Simulation summary

Calculations on cubic Sn₆SiO₈ in F-43m with r2SCAN with the gap of HSE06, with independent particles yield an imaginary part of the film's refractive index at 248 nm of 1.41 and a Re(ñ) of the film at 248 nm of 2.61.
Calculations on α-MoO₃ with r2SCAN+U with the gap of HSE06, with independent particles yield an imaginary part of the film's refractive index at 248 nm of 0.90 and a Re(ñ) of the film at 248 nm of 3.31.